{"formula": "CrMnO4", "sg": "C2/m, no. 12", "xc": "HSE06", "calculated smallest valence-to-conduction band separation at the same k-point [eV]": 2.32}
{"formula": "Ag2RhF5", "sg": "Cmcm", "xc": "r2SCAN", "remark": "elastically unstable", "C11 [GPa]": 148, "C12 [GPa]": 54.4, "C13 [GPa]": 21.4, "C22 [GPa]": 119, "C23 [GPa]": 42.6, "C33 [GPa]": 67.6}